H-capped Si(111) (one H per first-layer Si) functionalized with 0.9 Br per nm² by displacement of H, recoil ejection of Br from the surface, kick along the outward normal to the Br atom, which has 1 Br-Si bond to the surface and is outermost, 1.15 nm² cell at 0 K by r2SCAN molecular dynamics (remark: this method missed its lab check on differences between elements' cohesive energies) => threshold energy for recoil ejection 4.63 eV, threshold recoil energy divided by the unrelaxed removal energy 1.25
rearranged amorphous Si3N4 with NH2 and NH groups, recoil ejection of Si from the surface, kick along the outward normal to the Si atom, which has 4 Si-N bonds to the surface and lies 3.29 Å below the highest atom, 1.16 nm² cell at 0 K by r2SCAN molecular dynamics (remark: not checked against measurements; it probably has to squeeze past another atom; a learned potential made the glass) => threshold energy for recoil ejection 18.6 eV, threshold recoil energy divided by the unrelaxed removal energy 1.26